DFT results

Q: What does ωB97X-D3(BJ) give for the reactant complex of the gas-phase ligand exchange Al(CH3)F2 + Al(CH3)3 → Al(CH3)2F + Al(CH3)2F (calculated as a singlet)?
A: The r(Al–F) of the scissile bond is 1.66 Å, the Mayer bond index of the Al-F bond that the reaction cleaves is 1.08, the r(Al–C) of the scissile bond is 2.16 Å, the Mayer bond index of the Al-C bond that the reaction cleaves is 0.54, the Al–C distance (bond formed in the reaction) is 2.06 Å and the Mayer bond order of the Al–C bond formed in the reaction is 0.67.